HSE06 run on Ho3CuSnS7 [P63, No. 173] finished: formation energy = -1.6 eV/atom